According to r²SCAN, an O atom (neighbours Zn at 1.91 Å (which has 4 O), Zn at 1.93 Å (5 O), In at 2.10 Å (5 O); 3.64 Å from the defect) at an O vacancy holding one H (charge +1; as H on metal; the missing O was bonded to 2 In, 1 Ga and 1 Zn; nearest metals In at 2.1 Å, Zn at 2.2 Å, Ga at 2.2 Å, In at 2.8 Å and Ga at 3.3 Å) in amorphous InGaZnO$_4$ cooled from the melt at 3 K/ps (remark: such values missed their lab check; a learned potential made the glass; includes a lasting rearrangement of the glass; the sign means little, as η is near 1) has a ¹⁷O QCC (C_Q) of 3.59 MHz and a quadrupolar asymmetry parameter η$_Q$ of 0.95.